First-principles data

compound & symmetry & functional & electronic permittivity with the gap widened to HSE06's & static permittivity with the gap widened to HSE06's \\
\hline
NaAgCl4 & P21/c & PBEsol, with the gap widened to HSE06's & 4.4 & 7.3 \\
HgCd3S4 & P-43m & PBEsol, with the gap widened to HSE06's & 6.0 & 11.1 \\